With MACE-MPA-0 (machine-learned potential), we obtain for NiSn3P4 (#121) a stiffness matrix element C44 of 19.06 GPa. With PET-OMAD-S (machine-learned potential), we obtain for CuAu-ordered GaP0.5As0.5 a stiffness matrix element C44 of 53.42 GPa, a Poisson's ratio (Hill) of 0.261, a Vickers hardness HV from an empirical formula of 6.146 GPa, an isotropic aggregate VP of 5.139 km s⁻¹, a S-wave velocity of the polycrystalline material of 2.922 km s⁻¹ and a Debye temperature (elastic) of 348.5 K. With PET-OMat-S (machine-learned potential), we obtain for TiInN2 (#123) a stiffness matrix element C44 of 79.51 GPa, a Poisson's ratio (Hill) of 0.294, an isotropic aggregate VP of 6.724 km s⁻¹, a S-wave velocity of the polycrystalline material of 3.631 km s⁻¹ and a Debye temperature (elastic) of 535.0 K. Calculations on NbW3CN3 (#156) with PET-OMat-S (machine-learned potential) yield a stiffness matrix element C44 of 117.5 GPa, a Poisson's ratio (Hill) of 0.294, an isotropic aggregate VP of 6.433 km s⁻¹, a S-wave velocity of the polycrystalline material of 3.477 km s⁻¹ and a Debye temperature (elastic) of 525.2 K. Calculations on Na2Mg3Te4 (P-43m) with LDA yield a stiffness matrix element C44 of 7.99 GPa. Calculations on B2 MgAg (#221) with GGA-PBEsol yield a stiffness matrix element C44 of 56.04 GPa, a Drude ħω_p (rms average over x, y and z) of 8.512 eV, an orientation-averaged ρλ product of 9.119 10⁻¹⁶ Ω m², a Poisson's ratio (Hill) of 0.310, an isotropic aggregate VP of 4.315 km s⁻¹ and a S-wave velocity of the polycrystalline material of 2.265 km s⁻¹. Experiment gives it a C44 of 48 GPa (B2, single crystal, 298 K). With SevenNet-l3i5 (machine-learned potential), we obtain for ScInGa2O6 (P-3m1) a stiffness matrix element C44 of 93.06 GPa, a Poisson's ratio (Hill) of 0.310, an isotropic aggregate VP of 6.931 km s⁻¹, a S-wave velocity of the polycrystalline material of 3.635 km s⁻¹ and a Debye temperature (elastic) of 534.0 K. With Tersoff (force field), we obtain for ordered Si0.5Ge0.5 (#156) a stiffness matrix element C44 of 49.71 GPa. With PET-MAD-S 1.6 (machine-learned potential), we obtain for K2TaBiO6 (P4/mmm) a stiffness matrix element C44 of 84.35 GPa, a Poisson's ratio (Hill) of 0.199, an isotropic aggregate VP of 6.485 km s⁻¹, a S-wave velocity of the polycrystalline material of 3.977 km s⁻¹ and a Debye temperature (elastic) of 546.9 K. With PET-OMAD-S (machine-learned potential), we obtain for ordered Ta0.5Nb0.5C (#187) a stiffness matrix element C44 of 123.1 GPa, a Poisson's ratio (Hill) of 0.274, an isotropic aggregate VP of 6.736 km s⁻¹, a S-wave velocity of the polycrystalline material of 3.760 km s⁻¹ and a Debye temperature (elastic) of 561.8 K. Calculations on B2 RuHf with r²SCAN yield a stiffness matrix element C44 of 88.26 GPa, a Poisson's ratio (Hill) of 0.279, an isotropic aggregate VP of 5.103 km s⁻¹, a S-wave velocity of the polycrystalline material of 2.826 km s⁻¹ and a Debye temperature (elastic) of 366.0 K. With PET-OMAD-S+D3(BJ) (machine-learned potential), we obtain for ordered AlSe0.75S0.25 (#156) a stiffness matrix element C44 of 3.50 GPa and a Poisson's ratio (Hill) of 0.348.